Calculated properties

| formula | symmetry | functional | valence-band separation Ev1 − Ev2 [eV] |
|---|---|---|---|
| Ag2GaAsSe4 | I-4 | r2SCAN+rVV10 | 0.64 |
| Ca3Sb2 | Pnma, no. 62 | r2SCAN+rVV10 | 0.00 |
| GaPSe4 | C2221, no. 20 | r2SCAN+rVV10 | 0.19 |
| AgC4PN4F2 | Pbcm | DFT-r2SCAN | 0.00 |
| K2BaCaSb2 | Pmc21, no. 26 | r2SCAN+rVV10 | 0.00 |
| K5LiGe2O7 | P21/c, no. 14 | DFT-r2SCAN | 0.00 |
| CsLaW2O8 | C2/c, no. 15 | DFT-r2SCAN | 0.00 |
| SiSeS | C2/m, no. 12 | r2SCAN+rVV10 | 0.71 |
| C6H12N2O7Te | P-1, no. 2 | r2SCAN+rVV10 | 0.05 |
| BaMgB2O5 | C2, no. 5 | DFT-r2SCAN | 0.42 |
| LaTaON2 | Fmmm, no. 69 | DFT-r2SCAN | 0.17 |
| NbSbO4 | Pnna, no. 52 | DFT-r2SCAN | 0.00 |
| Rb2PbCdCl6 | Fm-3m | r2SCAN+rVV10 | 1.21 |
| BaZn2(PO4)2 | R-3 | DFT-r2SCAN | 0.00 |
| K4Na2BiAs | P-6m2, no. 187 | r2SCAN+rVV10 | 0.00 |
| Na4TaNb3N8 | R-3m, no. 166 | DFT-r2SCAN | 0.00 |